First-principles data

Formula, Symmetry, System, Functional, Remark, Result
amorphous oxide of In and Zn in the atomic ratio 1:3, -, "In atom (bonded to 5 O and 1 H; to 6 O without the defect; 1.84 Å from the defect) at an O vacancy holding two H (charge 0; as two H on metals; the missing O was bonded to 2 In and 2 Zn; nearest metals Zn at 1.9 Å, Zn at 2.3 Å, In at 2.4 Å, In at 2.6 Å and Zn at 2.7 Å)", r2SCAN, not checked against measurements; a learned potential made the glass; includes a lasting rearrangement of the glass; with the core hole its sign may differ, initial-state In 1s binding-energy shift (relative to its element's mean in the defect-free film) -0.48 eV; initial-state In 1s binding-energy shift (relative to the same atom without the defect) -0.09 eV
amorphous SiO₂ surface bearing 4.1 OH groups per nm², -, "reaction O-[C8H11O2Si]* + Ru(EtCp)2 → O-Ru(EtCp)* + [C8H11O2Si]EtCp (Ru(EtCp)2 = bis(ethylcyclopentadienyl)ruthenium) at a full inhibitor layer of trimethoxy(phenyl)silane (bound by SiPh(OMe)3 + H* → SiC8H11O2* + CH4O; 2.1 per nm²), 1.45 nm² cell", optB88-vdW//r²SCAN+rVV10, "not checked against measurements; a higher saddle may lie on the way; from a constrained structure, not a true saddle; one patch of a glass that a learned potential made; the slab has a lower form", transition-state energy (relative to the separated reactants) 2.79 eV; activation barrier (from the adsorbed state) 3.76 eV
gaseous Ni(O2CH)2, -, name: bis(formato)nickel, r²SCAN-D4//ωB97X-D3(BJ), not checked against measurements, anion vertical detachment energy 2.19 eV
the gas-phase ion-pair formation e⁻ + AlHEt → AlH⁻ + C2H5⁺ + e⁻, -, -, r²SCAN-D4//ωB97X-D3(BJ), not checked against measurements, thermochemical threshold energy at 0 K 9.69 eV
amorphous Ti₄₂C₁₇N₄₁ with one Ti atom replaced by Cu, -, mean over sites, RPBE on r²SCAN geometries, not checked against measurements; a learned potential made the glass; some hops end in hardly any well; sites were chosen for an easy hop of the host's atom, barrier to hop into a neighbouring Ti vacancy 0.59 eV
elementary step SiClF₃* → SiClF₂* + F* on Si-terminated MoSi₂(101̄1) (hexagonal phase), -, -, RPBE//rev-vdW-DF2, not checked against measurements, reaction energy (each species adsorbed separately) 0.12 eV
amorphous 1:1:2 indium-gallium-zinc oxide, -, "In atom (neighbours O at 2.03, 2.05 and 2.05 Å; H at 1.81 Å; nearest metal Zn at 3.10 Å; 1.81 Å from the defect) at an O vacancy holding one H (charge +1; as H on metal; the missing O was bonded to 1 In, 1 Ga and 2 Zn; nearest metals In at 2.0 Å, Zn at 2.3 Å, Zn at 2.4 Å, Ga at 2.7 Å and Zn at 3.5 Å)", r2SCAN, "not checked against measurements; a learned potential made the glass; includes a lasting rearrangement of the glass; without the cell's charged background, about 0.2 eV higher per unit of positive charge; with the core hole its sign may differ", initial-state In 1s binding-energy shift (relative to its element's mean in the defect-free film) 0.71 eV; initial-state In 1s binding-energy shift (relative to the same atom without the defect) 0.24 eV
2H-MoS₂ (P63/mmc) with a substitutional P_S density of 3.7×10²⁰ cm⁻³ (1% of the S sublattice), -, "bulk layered crystal, periodic array of neutral dopants, at the undoped r2SCAN+rVV10 lattice, no spin-orbit coupling", TASK on r²SCAN+rVV10 geometries, the same calculation in HSE06 missed its lab check, optical effective mass (undoped host with as many holes in rigid bands) 0.752 m_e; unscreened plasma energy (undoped host with as many holes in rigid bands) 0.823 eV
"wz-AlN:Be,Ti with 16.7% Be and 16.7% Ti as percentages of all cation sites", -, "stress-free, one quasi-random Al32Be8Ti8N48 cell, single domain", r2SCAN, not checked against measurements, "piezoelectric constant e33 2.21 C/m²; piezoelectric constant e31 -0.42 C/m²; piezoelectric constant e15 -0.07 C/m²; piezoelectric constant e31,f of a clamped film -1.42 C/m²"
gaseous TiHCl2, -, name: dichlorohydridotitanium, ωB97X-D3(BJ), -, zero-point energy 0.210 eV
In-doped wurtzite AlN with In on 16.7% of cation sites, -, "(0001) film at -3% biaxial strain, one quasi-random Al40In8N48 cell", PBEsol, the same calculation in r2SCAN+rVV10 missed its lab check, electromechanical coupling kt² 2.4 %
the aqueous cleavage of the Ge-Si bond of Ge(SiH3)(OH)2-SiH3 (a cluster model of SiGe) by water (helped by H3PO4), -, "3 further explicit waters, etchant at 1 mol/L, direct path with no adduct", LC-ωPBE-D3(BJ)/SMD//B3LYP-D4, this method missed its lab check; the change with temperature is unreliable; a lower path may exist; ωB97M-V's barriers for Ge and SiGe are far above those from measured etch rates, "log10 of the Eyring rate per bond in s⁻¹ (80 °C, 1 mol/L of etchant) -16.3; log10 of the Eyring rate per bond in s⁻¹ (160 °C, 1 mol/L of etchant) -13.0"
2H-MoS₂, P6₃/mmc, "substitutional oxygen impurity at the sulfur site, with the pure elements as reservoirs", r²SCAN+rVV10 with HSE06 band edges, not checked against measurements, formation energy with Fermi level in mid gap -1.23 eV; most stable charge with Fermi level in mid gap 0.00 e
clean TiN(100) surface, -, "full inhibitor layer of (diethylamino)trimethylsilane (bound by SiMe3(NEt2) → SiC7H18N* + ½ H2), 1.78 nm² cell, 1.7 molecules per nm²", rev-vdW-DF2//r²SCAN+rVV10, r2SCAN+rVV10 missed its lab check on layers' densities and losses; this layer may not form, mean reaction energy per molecule -0.42 eV; reaction energy of putting back the most weakly held molecule -0.51 eV
Ge, Fd-3m, "in compression along [100], other stresses relaxed", r2SCAN, -, "lowest phonon frequency (over a small supercell's wavevectors without the translations, negative if imaginary, at 14% compressive strain) 1.99 THz"
NiSi₂ growth by thermal ALD on the silicon-terminated (111) surface of NiSi₂ with Ni(C3H5)(C5H5) as the first precursor and Si₂H₆ as the second, -, "doses: 10 Pa for 2 s then 100 Pa for 10 s, with 5 s purges", a mean-field microkinetic model on r²SCAN+rVV10//rev-vdW-DF2 (worse than guessing on published processes), "this model missed its lab check; growth from the precursor alone may be false; the model has no sink for the precursor's carbon, so any that stays limits growth; self-limited growth, off the film's composition; the amount may depend on the film's assumed reach", net Ni growth per cycle (100 °C) 6.3 atoms/nm²; net Si growth per cycle (100 °C) 5.6 atoms/nm²
oxidative addition reaction RhCl(CO) + SiH₂Cl₂ → Rh(SiH₂Cl)Cl₂(CO) in the gas phase, -, -, PBE0-D3(BJ)//ωB97X-D3(BJ), the same calculation in ωB97M-V missed its lab check on activation energies; a lower saddle may exist, "transition-state enthalpy at 298 K (relative to the separated reactants, singlet path, step 1 of 2) -27.2 kJ/mol"
polar Pca2₁ phase of HfO₂ with 6.25 cat.% Sc and compensating vacancies on 1.56% of O sites, -, "(001) film at -3% biaxial strain, one quasi-random Hf30Sc2O63 cell, single domain, axis 1 the long one and 3 along the polarization as counted from fluorite", PBEsol, not checked against measurements, piezoelectric constant e33 -0.31 C/m²; piezoelectric constant e31 -0.48 C/m²; piezoelectric constant e32 -1.47 C/m²; piezoelectric constant e15 0.07 C/m²; piezoelectric constant e24 0.86 C/m²
"wz-GaN:Zn,Ti with 16.7% Zn and 16.7% Ti as percentages of all cation sites", -, "stress-free, one quasi-random Ga32Zn8Ti8N48 cell", LDA, not checked against measurements, longitudinal sound speed along c at open circuit 7.54 km/s
CH₃N(CH₂)CH₃* → N(CH₃)₂* + CH₂* on Al-terminated Al₃Ta(110), -, -, optB88-vdW//rev-vdW-DF2, the same calculation in rev-vdW-DF2 missed its lab check, activation barrier from the adsorbed reactant 1.54 eV
Hf1 O4 Si1, I4₁/amd, "silicon on the hafnium site, charge -2", r2SCAN, such values missed their lab check, "initial-state O 1s binding-energy shift from the perfect crystal (one atom 2.6 Å from the defect's centre, the higher in value of 2 sorts there) -1.36 eV; initial-state O 1s binding-energy shift from the perfect crystal (one atom 2.8 Å from the defect's centre) -1.47 eV; initial-state O 1s binding-energy shift from the perfect crystal (one atom 3.7 Å from the defect's centre) -0.40 eV"
added Co atom in a-SiN:H (H content 20 at.%), -, Fermi level at mid-gap, DD-PBE0 on r²SCAN geometries, not checked against measurements; the glass is a bond-switching model; no lower charge was tried, most stable charge state 1 e
reaction Mo(CH2CHCH)Cp(CO)2* → MoCp(CO)2* + CH2CHCH* on Mo(110), -, -, harmonic transition-state theory on rev-vdW-DF2, this method missed its lab check on barriers, "log10 of the forward rate constant in s⁻¹ (200 °C) 8.9; log10 of the forward rate constant in s⁻¹ (300 °C) 9.7; log10 of the forward rate constant in s⁻¹ (400 °C) 10.3; log10 of the backward rate constant in s⁻¹ (300 °C, per site at unit coverages) 4.0"
tungstenite (WS₂), P6₃/mmc, "substitutional carbon impurity at the sulfur site neighboring a tungsten monovacancy, 2H polytype, at the measured lattice, charge 0", r2SCAN, -, Bader charge of W (one atom 3.1 Å from the defect's centre) 1.37 e; Bader charge of W (one atom 3.2 Å from the defect's centre) 1.41 e; Bader charge of W (one atom 3.4 Å from the defect's centre) 1.41 e; Bader charge of W (one atom 3.5 Å from the defect's centre) 1.46 e; Bader charge of S (one atom 3.5 Å from the defect's centre) -0.72 e; Bader charge of S (one atom 3.7 Å from the defect's centre) -0.72 e
zinc-blende GaAs, F-43m, "vacancy on Ga's site, charge -3, no free-carrier scattering, 1e20 defects/cm³, 300 K, relaxation-time approximation", r²SCAN + T-matrix and Boltzmann transport, this method missed its lab check on dopants that give free carriers; the defect's scattering is probably a little low; the change in the bonds probably reaches beyond the atoms calculated; a lower structure may have been missed; this charge state may not be the stable one, phonon frequency (below which 50% of the heat is carried) 1.3 THz; phonon mean free path (below which 50% of the heat is carried) 220 nm
bilayer van der Waals heterostructure of PtSe₂ on GaSe in the antiparallel AbbA CbA configuration, -, "sites lettered from the bottom, anions in capitals, strained to a common lattice", LDA, not checked against measurements, energy relative to AbbA BaC stacking -11.41 meV per unit cell; interlayer spacing between the facing atomic planes 2.789 Å; electrostatic potential step (vacuum above minus below) -268.3 mV; interlayer shear mode of rigid layers 19.8 cm-1; interlayer breathing mode of rigid layers 23.8 cm-1
Al(N(CH3)3) adsorbed on Al-terminated Al3Ti(110), -, -, RPBE//rev-vdW-DF2, the same calculation in rev-vdW-DF2 missed its lab check, "formation energy (against Al(s), CH4(g), NH3(g) and H2(g)) 2.94 eV"
amorphous InGaZnO₄ quenched at 3 K/ps, -, "Zn atom (bonded to 4 O at 1.91 to 2.12 Å), defect-free, quenched sample 7", HSE06 on r²SCAN geometries, "such values missed their lab check; a learned potential made the glass; the sign means little, as η is near 1", quadrupole coupling C_Q of ⁶⁷Zn 23.2 MHz
"hydroxylated monoclinic HfO2(-111), with 2.3 terminal OH and 2.3 bridging OH per nm²", -, "surface Hf atom (bonded to 6 O, and to O of the adsorbate; 1.8 Å below the adsorbate-free surface's top heavy atom) beside the adsorbed product of the step (O)2Hf(C5H5)(NMe2)* + H2O → (O)2Hf(C5H5)(OH)* + HNMe2 (earlier: HfCp(NMe2)3 binds at O-H and loses NMe2 as HNMe2, then the grafted group loses NMe2 as HNMe2 to another O-H), coverage 0.76 per nm²", r²SCAN on r²SCAN+rVV10 geometries, the product may have lower forms, "Bader charge of Hf (ground state) 2.67 e; Bader charge of Hf (with the core hole, counting its charge) 2.81 e"
beta-Ga₂O₃, C2/m, "substitutional arsenic impurity at the oxygen site, charge 0, spin 1/2, on the O site with 3 Ga at a mean 1.91 Å, about Cs symmetry, nucleus: As with 3 Ga at 2.26 to 2.34 Å, part of the defect and with the most spin", HSE06, this charge is never the stable one; the isotropic part lacks core polarization; in a test radical the isotropic part was over 25% off the all-electron value, isotropic ⁷⁵As hyperfine coupling a 272 MHz; axial ⁷⁵As hyperfine coupling b (A∥ = a + 2b) 230 MHz
C₂H₅* → CH₃CH* + H* on Si-terminated TiSi(210) (b < c < a), -, -, RPBE//rev-vdW-DF2, "the barrier may be too low, as DFT didn't follow the whole path", activation barrier from the adsorbed reactant 0.93 eV
In1 N1, P6₃mc, "90° basal-plane Shockley partial, Burgers vector 1/3⟨1-100⟩, line along ⟨11-20⟩, glide plane (0001), lowest core structure found, dipole array with cores 12 Å apart", r2SCAN, not checked against measurements, lowest change in an atom's Voronoi volume from the bulk (at the In core) -2.5 %; highest change in an atom's Voronoi volume from the bulk (at the In core) 15.7 %